First-principles data

β-Ga2O3 (C2/m) with 4.17% Ge occupancy of the Ga sublattice (N_Ge = 1.6×10²¹ cm⁻³), ordered array of neutral impurities, 4 nearest-neighbor O, pure host's r2SCAN lattice, local symmetry Cs, spin-orbit coupling neglected
functional: LAK on r²SCAN geometries
remark: not checked against measurements; another form is close in energy, and other methods may prefer it
number of conduction electrons per impurity atom: 1

hafnium zirconate (Pc), point defect La_Zr, polar orthorhombic phase, Hf and Zr in alternate (001) planes, charge +2, spin 3/2, about C1 symmetry, nucleus: O with 2 Hf at 2.08 to 2.09 Å, 1 O at 2.29 Å and 1 La at 2.43 Å, 4.4 Å from the atom with the most spin
functional: HSE06
remark: a lower, rearranged state exists; the ground state is unsure; the defect's images may have set the spin's place
¹⁷O A_iso: -17.9 MHz
uniaxial hyperfine constant b of the oxygen-17 nucleus (A∥ = a + 2b): -19.9 MHz
¹⁷O CQ: -5.84 MHz
asymmetry parameter of the electric-field-gradient (EFG) tensor: 0.26
Voronoi spin population of the atom: 0.371 electrons
local s-channel spin population (PAW-sphere projection): 0.009 electrons

the reaction CCHCHCHCCC* → CCCHCHCCC* + H* on Mo(110)
functional: RPBE//rev-vdW-DF2
remark: not checked against measurements
energy of reaction with all species adsorbed separately: -0.45 eV

amorphous In-Ga-Zn oxide (In:Ga:Zn = 3:1:1), O atom (bonded to 3 In and 1 Zn; 3.77 Å from the defect) at an O vacancy (charge +2; the missing O was bonded to 3 In; nearest metals In at 2.2 Å, In at 2.2 Å, In at 2.7 Å, In at 3.4 Å and In at 3.6 Å)
functional: LAK on r²SCAN geometries
remark: such values missed their lab check; a learned potential made the glass; includes a lasting rearrangement of the glass
¹⁷O NMR quadrupolar coupling parameter C_Q: -0.69 MHz

gaseous FeBr2(CO)2, name: dibromodicarbonyliron
functional: ωB97X-D3(BJ)
zero-point vibrational energy: 0.434 eV
minimum harmonic frequency ω_min: 35 cm-1
highest harmonic vibrational frequency: 2283 cm-1

gaseous LaBr, name: lanthanum monobromide
functional: B2GP-PLYP-D3(BJ)//ωB97X-D3(BJ)
remark: a ground state's spin is unsure; not a one-electron transition, so may not be a spectrum's first strong band
IP_vert: 5.70 eV

reaction SiHFBr2(g) + e⁻ → SiFBr2⁺(g) + H(g) + 2e⁻
functional: B2GP-PLYP-D3(BJ)//ωB97X-D3(BJ)
remark: not checked against measurements
0 K thermochemical limit for the reaction: 11.68 eV

the aqueous cleavage of the Ti-O bond of Ti(OH)3-OTi(OH)3 (a cluster model of TiO2) by water (helped by NH3), 3 further explicit waters, etchant at 1 mol/L, hydrolysis
functional: ωB97M-V/C-PCM//B3LYP-D4
remark: this method missed its lab check; the change with temperature is unreliable; the metal has fewer neighbors than in many solids, so may react far more easily than its film; the metal may hold too few waters; ωB97M-V's barriers on metals are below measured ones; forms with a further bridge, which can be much lower, were left out
log10 of the reaction rate per bond in 1/s from the Eyring equation at 80 °C with 1 M etchant: 6.1

the reactant complex of the gas-phase reaction MoH2Cp2 + C6H5OH → MoH(OC6H5)Cp2 + H2, singlet; second reactant: a molecular model of a phenolic hydroxyl; surface modeled: an oxidised carbon mask, or a resist
functional: ωB97X-D3(BJ)
Mo–H distance (bond broken in the reaction): 1.68 angstrom
Mo–H Mayer BO (bond cleaved in the reaction): 0.81
H–O distance (bond broken in the reaction): 0.98 angstrom
H–O Mayer BO (bond cleaved in the reaction): 0.91
distance between the Mo and O atoms that become bonded in the reaction: 3.62 angstrom
Mo-O Mayer bond order (bond formed by the reaction): 0.00

lead zirconate titanate 50/50 (R3m), point defect Y_Pb, Wyckoff site 3a, coordination number 9 with O ligands, mean distance 2.77 Å, each chemical potential equal to the energy per atom of the pure element
functional: HSE06
remark: a hybrid suits this metal reservoir poorly; not checked against measurements
formation energy with the Fermi level at midgap: -5.68 eV
favoured charge state with the Fermi energy at the middle of the band gap: 1 e
energy of formation for net charge +1 with the electron chemical potential at the VBM: -7.64 eV

W(NtBu)2(NMe2)2 adsorbed on bare Cu(111), non-dissociative adsorption, θ = 0.67 nm⁻²
functional: r²SCAN+rVV10
remark: this method missed its lab check
adsorption energy E_ads (negative = exothermic): -1.79 eV

bare, unpassivated amorphous InGaZnO4, F atom (bonded to 2 Zn of the surface) of reacted ClF3 (split into ClF2 (on In and O) and F (on Zn)), coverage = 0.86/nm2
functional: r²SCAN ΔSCF on r²SCAN+rVV10 geometries
remark: its lab check passed, but had no case like this; one small patch, and a learned potential made the glass; other products may be lower
F 1s BE (vs. E_vac of the adsorbate-free surface, one-point calibration to experiment): 689.81 eV

amorphous In-Zn oxide (In:Zn = 5:1), O atom (of a hydroxyl; neighbours In at 2.14 Å (which has 5 O), Zn at 2.46 Å (5 O), In at 2.48 Å (6 O), In at 2.52 Å (6 O); H at 1.012 Å; 1.01 Å from the defect) at interstitial H (charge -1; as a hydroxyl; nearest metals In at 2.6 Å, In at 2.7 Å, In at 2.8 Å, In at 2.9 Å and In at 2.9 Å)
functional: HSE06 on r²SCAN geometries
remark: such values missed their lab check; a learned potential made the glass; it may ionize in a larger cell; metals trap two of the electrons, and in HSE06 such forms are almost never as stable as charge +1; includes a lasting rearrangement of the glass
¹⁷O NMR quadrupolar coupling parameter C_Q: -4.06 MHz
EFG tensor asymmetry: 0.39

amorphous HfO2 surface with OH at an areal density of 6.7 nm⁻², surface O atom (bonded to 3 Hf; 3.9 Å below the adsorbate-free surface's top heavy atom) beside intact adsorbed Hf(NMe2)4, coverage = 0.84/nm2
functional: r²SCAN ΔSCF on r²SCAN+rVV10 geometries
remark: its lab check passed, but had no case like this; one small patch, and a learned potential made the glass; at best metastable, as a reacted form is lower; a bond of the surface opens
O 1s BE (vs. E_vac of the adsorbate-free surface, one-point calibration to experiment): 534.26 eV
EB(O 1s) − EB(substrate O 1s): -0.09 eV
ΔBE_initial(O 1s) vs. substrate peak: -0.14 eV
final-state (screening) contribution to the O 1s binding energy shift from the substrate line: 0.05 eV

a-In–Ga–Zn–O with cation ratio In:Ga:Zn = 1:2:1, O atom (neighbours Ga at 1.83 Å (which has 4 O), Ga at 1.91 Å (3 O), Ga at 1.92 Å (4 O); 2.87 Å from the defect) at an O vacancy (charge +1; the missing O was bonded to 2 Ga and 1 Zn; nearest metals Ga at 1.6 Å, Zn at 2.6 Å, Ga at 2.7 Å, Ga at 2.9 Å and Ga at 3.1 Å)
functional: LAK on r²SCAN geometries
remark: not checked against measurements; a learned potential made the glass; this form is never the stable one in HSE06
isotropic component of the ¹⁷O hyperfine tensor: -83.0 MHz
smallest-magnitude principal component of the oxygen-17 hyperfine interaction: -73.0 MHz
principal ¹⁷O HFCC (middle in magnitude): -73.0 MHz
¹⁷O hyperfine principal value (largest in magnitude): -101 MHz

h-BN-like ZnO with 16.7% Cd substitution on the cation sublattice, layers constrained to be planar, fully relaxed, single Zn40Cd8O48 SQS
functional: PBEsol
remark: not checked against measurements
a lattice parameter: 3.475 angstrom
lattice parameter c: 4.558 angstrom

OH-terminated α-Al2O3(0001) with 15.3 bridging OH nm⁻², band of the O-H stretch of hydrogen-bonded OH bonded to two Al (one mode per cell) at the reacting site before the step O-H* + MoF6 → O-MoF5* + HF, cell area 1.4 nm²
functional: PBEsol
remark: such values missed their lab check in r2SCAN+rVV10
harmonic frequency: 3403 cm-1

isolated system of one neutral neon atom and one neutral iridium atom, lowest state found, V(r)/(Z_1Z_2e²/4πε_0r)
functional: scalar-relativistic r²SCAN
remark: not checked against measurements; lacks spin-orbit coupling, which matters here
screening function Φ(R = 2.6 Å): 1.98e-05
screening function Φ(R = 2.8 Å): 8.11e-06

a-In–Ga–Zn–O with cation ratio In:Ga:Zn = 1:4:1, O atom (bonded to 1 In and 2 Ga; 3.00 Å from the defect) at interstitial H (charge +1; as a hydroxyl; nearest metals Ga at 2.5 Å, Ga at 2.5 Å, Ga at 2.7 Å, Ga at 2.7 Å and Ga at 2.8 Å)
functional: r²SCAN
remark: such values missed their lab check; a learned potential made the glass
¹⁷O NMR quadrupolar coupling parameter C_Q: 5.56 MHz
EFG tensor asymmetry: 0.59

an adlayer of SiH on Mo/Si-terminated tetragonal MoSi2(110), 1.25 nm² cell
functional: optB88-vdW//rev-vdW-DF2
remark: not checked against measurements
average formation energy per adsorbate with respect to SiH4 and H2 gases, 0.8 adsorbates/nm²: -0.62 eV
average formation energy per adsorbate with respect to SiH4 and H2 gases, 2.4 adsorbates/nm²: -0.49 eV
average formation energy per adsorbate with respect to SiH4 and H2 gases, 5.6 adsorbates/nm²: -0.51 eV
average formation energy per adsorbate with respect to SiH4 and H2 gases, 8.0 adsorbates/nm²: -0.48 eV
average formation energy per adsorbate with respect to SiH4 and H2 gases, 12.0 adsorbates/nm²: -0.41 eV
average formation energy per adsorbate with respect to SiH4 and H2 gases, 12.8 adsorbates/nm²: -0.30 eV

F-decorated O vacancy near the interface of amorphous Al2O3 on amorphous In3GaZn2O8, 2.2 Å from interface 1 on the amorphous Al2O3 side
functional: HISS
remark: one site in one model; a nearby site is lower; a lower state of another sort isn't counted; a lower structure may be missing; not checked against measurements
ΔE_pass relative to F2 molecules, EF at mid-gap of a-In3GaZn2O8 (negative = exothermic): -3.94 eV
E_reaction (passivation by HF, −1/2 H2) at EF = E_midgap of a-In3GaZn2O8, negative for exothermic: -0.90 eV

the gas-phase dissociation ICl⁻ → I + Cl⁻
functional: ωB97M-V//ωB97X-D3(BJ)
remark: not checked against measurements
fragmentation energy at 0 K: 0.94 eV

gas-phase electron-impact dissociative ionization e + GaCl(NH3) → GaCl⁺ + NH3 + 2e
functional: ωB97M-V//ωB97X-D3(BJ)
remark: not checked against measurements
0 K thermochemical limit for the reaction: 10.30 eV

isolated system of one neutral potassium atom and one neutral niobium atom, lowest-energy electronic solution found, head-on encounter, energy as ECM
functional: scalar-relativistic CCSD(T)
remark: not checked against measurements; less sure, as one determinant describes the pair poorly
closest-approach distance at 1 eV: 2.207 angstrom
closest-approach distance at 3 eV: 1.942 angstrom

an isolated pair of neutral N and Zr atoms, lowest electronic state found
functional: scalar-relativistic r²SCAN
energy of the next electron configuration found above the lowest at 1.4 Å separation: 0.83 eV
energy of the next electron configuration found above the lowest at 1.5 Å separation: 0.83 eV

amorphous SiO2 with 4.1 OH per nm², tricarbonyl(2,3-dimethylbutadiene)ruthenium adsorbed on a full inhibitor layer of acetic acid (bound by AcOH + OH* → C2H3O2* + H2O; 3.4 per nm²), less one molecule per cell,, 1.45 nm² cell
functional: HSE06-D3(BJ)//r²SCAN+rVV10
remark: not checked against measurements; one patch of a glass that a learned potential made; the slab has a lower form
adsorption energy of the intact molecule, negative when bound: -0.76 eV

ScAg4 (I4/m), r2SCAN-relaxed structure
functional: HSE06 + Boltzmann transport with a constant mean free path
remark: the same calculation in r2SCAN missed its lab check
Hall carrier density at 295 K from the absolute value of the average Hall coefficient: 2.52 ×10²² cm⁻³
carrier Hall mobility normalised to a mean free path of 1 nm at 295 K: 1.56 cm2/V·s

α-gallium(III) nitride, V_N-O_N associate, charge 0, atom: N with 4 Ga at 1.93 to 1.97 Å, 3.2 Å from the defect
functional: r²SCAN
ground-state Bader charge of N: -1.61 e
Bader charge difference Δq of N (defective minus pristine crystal): 0.00 e

CH3C(CH2)CH3* → CH3C(CH)CH3* + H* on the Mo/N-terminated β-Mo2N(001) surface
functional: RPBE//rev-vdW-DF2
remark: not checked against measurements
energy of reaction with all species adsorbed separately: 0.09 eV

gas-phase reaction MoO2Br2 + cyclo[OSiH2OSiH2] → MoO2(OSiH2OSiH2Br)Br, second reactant: a molecular model of a siloxane ring of two Si; surface modeled: silica
functional: transition-state theory with Eckart tunneling on ωB97M-V//ωB97X-D3(BJ)
remark: not checked against measurements; overstated, as the saddle lies below the reactants
log₁₀ reaction probability per collision (100 °C, high-pressure limit): -5.0
log₁₀ reaction probability per collision (200 °C, high-pressure limit): -5.1
log₁₀ reaction probability per collision (300 °C, high-pressure limit): -5.1
log₁₀ reaction probability per collision (400 °C, high-pressure limit): -5.2

Li (Fm-3m), (111) top surface, current in that plane and perpendicular to [10-1], single crystal with fully diffuse surfaces
functional: r²SCAN + a Boltzmann size-effect model
remark: not checked against measurements
electrical resistivity at T = 295 K for a square cross-section interconnect line with 5 nm width: 29.8 μΩ-cm
electrical resistivity at T = 295 K for a square cross-section interconnect line with 10 nm width: 19.0 μΩ-cm
electrical resistivity at T = 295 K for a square cross-section interconnect line with 20 nm width: 13.6 μΩ-cm

[WOF5(OH)]²⁻ in aqueous solution, pent. bipyramidal, mult. = 1
functional: ωB97M-V/SMD//B3LYP-D4 with 12 explicit outer waters
net IAO charge on the outer-sphere waters: -0.33 e